DFT results

Task: estimate the r²SCAN-D4//ωB97X-D3(BJ) result for the gas-phase dissociative ionization e⁻ + MoCpH(CO)2 → MoH(CO)2⁺ + Cp + 2 e⁻ (remark: not checked against measurements; a ground state's spin is unsure).
Answer: thermochemical reaction threshold ΔE(0 K) 11.74 eV

Task: estimate the r²SCAN-D4//ωB97X-D3(BJ) result for the loss of Br⁻ from SeO$_{2}$Br$_{2}$ on gas-phase electron attachment to leave neutral SeO$_{2}$Br (remark: not checked against measurements).
Answer: thermochemical reaction threshold ΔE(0 K) -1.88 eV

Task: estimate the ωB97M-V//ωB97X-D3(BJ) result for e + CF$_{3}$CO → F + CF$_{2}$CO+ + 2e (dissociative ionization, gas phase) (parent molecule: trifluoroacetyl radical) (remark: not checked against measurements).
Answer: thermochemical reaction threshold ΔE(0 K) 13.13 eV

Task: estimate the r²SCAN-D4//ωB97X-D3(BJ) result for the gas-phase dissociative electron attachment e⁻ + Co(CO)2(NO) → Co(CO)(NO)⁻ + CO (remark: not checked against measurements).
Answer: thermochemical reaction threshold ΔE(0 K) 0.35 eV

Q: What does B2GP-PLYP-D3(BJ)//ωB97X-D3(BJ) give for the gas-phase dissociative ionization e⁻ + RuCpH → RuH + Cp⁺ + 2 e⁻ (remark: not checked against measurements)?
A: The thermochemical reaction threshold ΔE(0 K) is 12.26 eV.

Q: What does ωB97M-V//ωB97X-D3(BJ) give for the gas-phase dissociative electron attachment e⁻ + SiCl3(acac) → SiCl2(acac) + Cl⁻ (acac: acetylacetonato) (remark: not checked against measurements)?
A: The thermochemical reaction threshold ΔE(0 K) is -0.65 eV.

Q: What does CCSD(T)//ωB97X-D3(BJ) give for the SiF$_{3}$ + rearranged O$_{2}$CH⁺ + 2e⁻ channel in the electron ionization of gas-phase SiF$_{3}$(O$_{2}$CH) (remark: not checked against measurements)?
A: The thermochemical reaction threshold ΔE(0 K) is 13.02 eV.

Task: estimate the PBE0-D3(BJ)//ωB97X-D3(BJ) result for the gas-phase dissociative electron attachment e⁻ + IrCp(NCMe) → Ir(NCMe) + Cp⁻ (NCMe: acetonitrile) (remark: not checked against measurements).
Answer: thermochemical reaction threshold ΔE(0 K) 1.76 eV

Task: estimate the B2GP-PLYP-D3(BJ)//ωB97X-D3(BJ) result for the gas-phase dissociative electron attachment e⁻ + SiOFBr → SiFBr⁻ + O (remark: not checked against measurements).
Answer: thermochemical reaction threshold ΔE(0 K) 4.49 eV

Task: estimate the PBE0-D3(BJ)//ωB97X-D3(BJ) result for the gas-phase dissociative ionization e⁻ + SnMeF3 → SnMeF2⁺ + F + 2 e⁻ (remark: not checked against measurements).
Answer: thermochemical reaction threshold ΔE(0 K) 13.07 eV

Task: estimate the B2GP-PLYP-D3(BJ)//ωB97X-D3(BJ) result for the gas-phase dissociative electron attachment e⁻ + Co(CO)2(NO)(CNMe) → Co(CO)2(CNMe) + NO⁻ (CNMe: methyl isocyanide) (remark: not checked against measurements; spin-contaminated).
Answer: thermochemical reaction threshold ΔE(0 K) 1.88 eV

Task: estimate the PBE0-D3(BJ)//ωB97X-D3(BJ) result for the dissociative attachment process e + Zr(O)H$_{2}$ → O + ZrH$_{2}$⁻ in the gas phase (remark: not checked against measurements).
Answer: thermochemical reaction threshold ΔE(0 K) 7.07 eV

Q: What does PBE0-D3(BJ)//ωB97X-D3(BJ) give for the gas-phase dissociative ionization e⁻ + SeEtF → SeF⁺ + C2H5 + 2 e⁻ (remark: not checked against measurements)?
A: The thermochemical reaction threshold ΔE(0 K) is 12.42 eV.

Q: What does PBE0-D3(BJ)//ωB97X-D3(BJ) give for the NCO⁺ + SiF + 2e⁻ fragmentation channel of gas-phase SiF(NCO) under electron impact (remark: not checked against measurements)?
A: The thermochemical reaction threshold ΔE(0 K) is 16.59 eV.

Q: What does r²SCAN-D4//ωB97X-D3(BJ) give for the gas-phase dissociative ionization e⁻ + GeMe3(NC4H8) → GeMe3⁺ + NC4H8 + 2 e⁻ (ligand: pyrrolidino) (remark: not checked against measurements)?
A: The thermochemical reaction threshold ΔE(0 K) is 9.27 eV.

Task: estimate the ωB97M-V//ωB97X-D3(BJ) result for the reaction BH(CO)(g) + e⁻ → BH⁻(g) + CO⁺(g) + e⁻ (remark: not checked against measurements; unsure, as CCSD(T) disagrees).
Answer: thermochemical reaction threshold ΔE(0 K) 16.00 eV

Task: estimate the r²SCAN-D4//ωB97X-D3(BJ) result for the gas-phase ion-pair process e⁻ + Mg(CF$_{3}$)$_{2}$ → Mg(CF$_{3}$)⁺ + CF$_{3}$⁻ + e⁻ (remark: not checked against measurements).
Answer: thermochemical reaction threshold ΔE(0 K) 8.50 eV

Q: What does PBE0-D3(BJ)//ωB97X-D3(BJ) give for the gas-phase ion-pair formation e⁻ + Ru(CO)(N2) → Ru(N2)⁻ + CO⁺ + e⁻ (remark: not checked against measurements)?
A: The thermochemical reaction threshold ΔE(0 K) is 15.45 eV.

Q: What does B2GP-PLYP-D3(BJ)//ωB97X-D3(BJ) give for the gas-phase dissociative electron attachment e⁻ + Rh(acac)2 → Rh(acac) + acac⁻ (acac: acetylacetonato) (remark: not checked against measurements; a ground state's spin is unsure)?
A: The thermochemical reaction threshold ΔE(0 K) is 1.38 eV.

Task: estimate the PBE0-D3(BJ)//ωB97X-D3(BJ) result for the gas-phase dissociative ionization e⁻ + Si(NEt2)(OMe)3 → Si(NEt2)(OMe)2 + OCH3⁺ (rearranged) + 2 e⁻ (remark: not checked against measurements).
Answer: thermochemical reaction threshold ΔE(0 K) 12.32 eV

Q: What does PBE0-D3(BJ)//ωB97X-D3(BJ) give for the gas-phase ion-pair formation e⁻ + SiMe3(acac) → SiMe2(acac)⁺ + CH3⁻ + e⁻ (acac: acetylacetonato) (remark: not checked against measurements)?
A: The thermochemical reaction threshold ΔE(0 K) is 7.27 eV.

Task: estimate the PBE0-D3(BJ)//ωB97X-D3(BJ) result for the gas-phase dissociative electron attachment e⁻ + GaH2(NHtBu) → GaH(NHtBu) + H⁻ (remark: not checked against measurements).
Answer: thermochemical reaction threshold ΔE(0 K) 2.73 eV

Task: estimate the CCSD(T)//ωB97X-D3(BJ) result for the gas-phase dissociative electron attachment e⁻ + InMe3(C2H4) → InMe3⁻ + C2H4 (remark: not checked against measurements).
Answer: thermochemical reaction threshold ΔE(0 K) 0.00 eV

Task: estimate the B2GP-PLYP-D3(BJ)//ωB97X-D3(BJ) result for the gas-phase ion-pair formation e⁻ + Hf(NMe2)2(OH)2 → Hf(NMe2)(OH)2⁺ + NMe2⁻ + e⁻ (remark: not checked against measurements).
Answer: thermochemical reaction threshold ΔE(0 K) 9.50 eV